First-principles data

crystal & system & method & remark & result \\
\hline
amorphous In-Ga-Zn oxide (In:Ga:Zn = 1:3:2) & O atom (bonded to 1 In, 1 Ga and 1 Zn; 2.52 Å from the defect) at an O vacancy with one H 2.5 Å away (charge -1; as H on metal; the missing O was bonded to 2 In, 1 Ga and 1 Zn; the metals nearest to the vacant site are In at 1.8 Å, In at 1.9 Å, Ga at 2.3 Å, Zn at 2.5 Å and Zn at 3.7 Å) & HSE06 on r2SCAN geometries & such values missed their lab check; a learned potential made the glass; metals trap two of the electrons, and in HSE06 such forms are almost never as stable as charge +1 & quadrupole coupling C_Q of ¹⁷O 5.67 MHz \\
In-Ga-Zn oxide (amorphous, 2:1:3 metal atomic ratio) & O atom (bonded to 2 In and 1 Ga at 1.86 to 2.18 Å), defect-free, quenched sample 7 & LAK on r2SCAN geometries & such values missed their lab check; a learned potential made the glass & quadrupole coupling C_Q of ¹⁷O 3.70 MHz \\
amorphous InGaZnO4 (cooled at 3 K/ps) & O atom (bonded to 2 In and 1 Ga; 3.96 Å from the defect) at an O vacancy with one H 2.2 Å away (charge -1; as H on metal; the missing O was bonded to 2 Ga and 1 Zn; the metals nearest to the vacant site are Ga at 1.6 Å, Ga at 1.6 Å, Zn at 2.1 Å, Ga at 3.2 Å and Zn at 3.4 Å) & HSE06 on r2SCAN geometries & such values missed their lab check; a learned potential made the glass; metals trap two of the electrons, and in HSE06 such forms are almost never as stable as charge +1 & quadrupole coupling C_Q of ¹⁷O 5.97 MHz \\
amorphous indium-gallium oxide (1:5 In:Ga) & O atom (bonded to 1 In and 2 Ga; 3.19 Å from the defect) at an O vacancy (charge 0; the missing O was bonded to 3 Ga; nearest metals Ga at 1.5 Å, Ga at 1.7 Å, Ga at 1.9 Å, Ga at 3.6 Å and Ga at 3.6 Å) & HSE06 on r2SCAN geometries & such values missed their lab check; a learned potential made the glass & quadrupole coupling C_Q of ¹⁷O 5.47 MHz \\
In-Ga-Zn oxide (amorphous, 4:1:1 metal atomic ratio) & O atom (bonded to 2 In, 1 Ga and 1 Zn; 3.70 Å from the defect) at an O vacancy holding one H (charge +1; as H on metal; the missing O was bonded to 2 In, 1 Ga and 1 Zn; nearest metals Ga at 1.6 Å, Zn at 2.1 Å, In at 2.4 Å, In at 2.5 Å and Ga at 3.2 Å) & HSE06 on r2SCAN geometries & such values missed their lab check; a learned potential made the glass & quadrupole coupling C_Q of ¹⁷O -1.71 MHz \\
amorphous indium-zinc oxide (5:1 In:Zn) & O atom (bonded to 4 In; 3.83 Å from the defect) at interstitial H (charge -1; as H on metal; nearest metals In at 1.7 Å, In at 1.8 Å, In at 2.7 Å, Zn at 3.4 Å and Zn at 3.6 Å) & LAK on r2SCAN geometries & such values missed their lab check; a learned potential made the glass; usually not the lowest form at this charge & quadrupole coupling C_Q of ¹⁷O 2.48 MHz \\
amorphous indium-zinc oxide (1:5 In:Zn) & O atom (bonded to 4 Zn; 3.19 Å from the defect) at an O vacancy holding two H (charge +2; as one H on metal and a hydroxyl; the missing O was bonded to 2 In and 2 Zn; nearest metals Zn at 1.9 Å, Zn at 1.9 Å, In at 2.6 Å, In at 2.9 Å and Zn at 3.3 Å) & LAK on r2SCAN geometries & such values missed their lab check; a learned potential made the glass & quadrupole coupling C_Q of ¹⁷O -1.08 MHz \\
amorphous indium-zinc oxide (1:2 In:Zn) & O atom (bonded to 2 In and 2 Zn; 2.88 Å from the defect) at an O vacancy (charge +2; the missing O was bonded to 1 In and 3 Zn; nearest metals Zn at 2.1 Å, Zn at 2.3 Å, In at 2.6 Å, Zn at 2.9 Å and Zn at 2.9 Å) & r²SCAN & such values missed their lab check; a learned potential made the glass; the sign means little, as η is near 1 & quadrupole coupling C_Q of ¹⁷O 1.93 MHz; field-gradient asymmetry η 0.94 \\
In-Ga-Zn oxide (amorphous, 1:4:1 metal atomic ratio) & O atom (bonded to 1 In and 2 Ga at 1.92 to 2.20 Å), defect-free, quenched sample 4 & LAK on r2SCAN geometries & such values missed their lab check; a learned potential made the glass & quadrupole coupling C_Q of ¹⁷O 3.10 MHz \\
amorphous gallium-zinc oxide (1:5 Ga:Zn) & O atom (bonded to 3 Ga; 3.87 Å from the defect) at interstitial H (charge +1; as a hydroxyl; nearest metals Ga at 2.5 Å, Zn at 2.6 Å, Zn at 2.9 Å, Zn at 2.9 Å and Zn at 3.0 Å) & r²SCAN & such values missed their lab check; a learned potential made the glass & quadrupole coupling C_Q of ¹⁷O 6.04 MHz; field-gradient asymmetry η 0.38 \\
In-Ga-Zn oxide (amorphous, 3:1:1 metal atomic ratio) & O atom (bonded to 2 In and 1 Ga; 3.18 Å from the defect) at interstitial H (charge -1; as a hydroxyl; nearest metals Ga at 2.6 Å, Ga at 2.7 Å, In at 2.7 Å, In at 2.8 Å and In at 3.2 Å) & LAK on r2SCAN geometries & such values missed their lab check; a learned potential made the glass; metals trap two of the electrons, and in HSE06 such forms are almost never as stable as charge +1 & quadrupole coupling C_Q of ¹⁷O 5.04 MHz \\
amorphous gallium-zinc oxide (2:1 Ga:Zn) & O atom (bonded to 2 Ga and 1 Zn at 1.83 to 1.95 Å) (the higher in coupling of 2 such), defect-free, quenched sample 5 & r2SCAN with semicore states & such values missed their lab check; a learned potential made the glass & quadrupole coupling C_Q of ¹⁷O 5.41 MHz \\
amorphous gallium-zinc oxide (1:2 Ga:Zn) & O atom (bonded to 4 Zn at 1.91 to 2.00 Å), defect-free, quenched sample 3 & LAK on r2SCAN geometries & such values missed their lab check; a learned potential made the glass & quadrupole coupling C_Q of ¹⁷O 1.46 MHz \\
amorphous indium-gallium oxide (1:1 In:Ga) & O atom (bonded to 1 In and 2 Ga; to 3 Ga without the defect; 1.50 Å from the defect) at an O vacancy (charge +2; the missing O was bonded to 1 In and 2 Ga; nearest metals Ga at 1.7 Å, Ga at 1.8 Å, In at 2.1 Å, Ga at 2.9 Å and Ga at 3.2 Å) & LAK on r2SCAN geometries & such values missed their lab check; a learned potential made the glass; includes a lasting rearrangement of the glass & quadrupole coupling C_Q of ¹⁷O 3.67 MHz \\
In-Ga-Zn oxide (amorphous, 2:3:1 metal atomic ratio) & O atom (bonded to 2 In and 1 Ga; 3.54 Å from the defect) at an O vacancy holding one H (charge -1; as H on metal; the missing O was bonded to 1 In, 2 Ga and 1 Zn; nearest metals Zn at 1.6 Å, Ga at 2.0 Å, Ga at 2.1 Å, In at 2.5 Å and Ga at 2.9 Å) & r²SCAN & such values missed their lab check; a learned potential made the glass; it may ionize in a larger cell; metals trap two of the electrons, and in HSE06 such forms are almost never as stable as charge +1 & quadrupole coupling C_Q of ¹⁷O 4.99 MHz; field-gradient asymmetry η 0.29 \\
amorphous In-Ga oxide (In:Ga = 3:1) & O atom (bonded to 2 In and 1 Ga at 1.82 to 2.14 Å), defect-free, quenched sample 8 & r2SCAN with semicore states & such values missed their lab check; a learned potential made the glass & quadrupole coupling C_Q of ¹⁷O 5.68 MHz \\